Calculated properties

At the HSE06 with spin–orbit coupling level, holes in Tl3VSe4 in #217 shows a thermopower at 300 K for a doping level of 1e+18 cm⁻³ of 721 μV K⁻¹, a thermopower at 300 K for a doping level of 1e+19 cm⁻³ of 522 μV K⁻¹, a thermopower at 300 K for a doping level of 1e+20 cm⁻³ of 325 μV K⁻¹ and a thermopower at 300 K for a doping level of 1e+21 cm⁻³ of 134 μV K⁻¹.
According to DFT (r2SCAN), Eu2H3Br in P-3m1 (at 300 K) has a phonon thermal conductivity along the a axis of 2.9 W/m·K, a phonon thermal conductivity along b of 2.9 W/m·K and a c-axis phonon thermal conductivity kph of 2.5 W/m·K.
At the DFT (r2SCAN) level, CdSiAsP in #24 (remark: signs depend on the cell's orientation) shows a SHG coefficient d14 of -97.2 pm/V.
According to r2SCAN with spin–orbit coupling, tiemannite (mercury selenide) (remark: The undoped crystal's own electrons and holes change the coefficient by 10 μV/K or more up to 10¹⁹ per cm³ at 300 K, up to 10²⁰ at 600 K and up to 10²⁰ at 900 K, and the second set's often at heavier doping and lower temperature too. Those values, of which some even have their sign reversed, hang on the overlap, and on giving electrons and holes the same relaxation time. r2SCAN can close a real gap. HSE06 gives these bands no gap) has an intrinsic electron or hole concentration at 300 K of 3.6e+18 per cm³, an intrinsic electron or hole concentration at 600 K of 1.1e+19 per cm³ and an intrinsic electron or hole concentration at 900 K of 2.2e+19 per cm³.
According to r2SCAN+U and HSE06, ErCrTeO6 in #163 has a maximum polar-mode LO frequency ωLO of 750 cm-1.
According to HSE06 with spin–orbit coupling, CuScS2 in #156 has a S_undoped(900 K) with DOS scattering of 307 μV K⁻¹.
At the HSE06 with spin–orbit coupling level, free carriers (electrons) in BeCdSn2P4 in #82 shows a largest ratio of power factor to scattering time at 300 K with a thermopower of at least 100 μV/K in magnitude of 6.1 ×10¹⁰ W/(m K² s) and a largest ratio of power factor to scattering time at 600 K with a thermopower of at least 100 μV/K in magnitude of 38 ×10¹⁰ W/(m K² s).
At the r2SCAN with spin–orbit coupling level, holes in TmAuGe in #186 (remark: The undoped crystal's own electrons and holes change the coefficient by 10 μV/K or more up to 10²⁰ per cm³ at 300 K, up to 10²⁰ at 600 K and up to 10²⁰ at 900 K, and the second set's often at heavier doping and lower temperature too. Those values, of which some even have their sign reversed, hang on the overlap, and on giving electrons and holes the same relaxation time. r2SCAN can close a real gap) shows a thermopower at 600 K for a doping level of 1e+18 cm⁻³ of -38 μV K⁻¹, a thermopower at 600 K for a doping level of 1e+19 cm⁻³ of -37 μV K⁻¹, a thermopower at 600 K for a doping level of 1e+20 cm⁻³ of -19 μV K⁻¹ and a thermopower at 600 K for a doping level of 1e+21 cm⁻³ of 35 μV K⁻¹.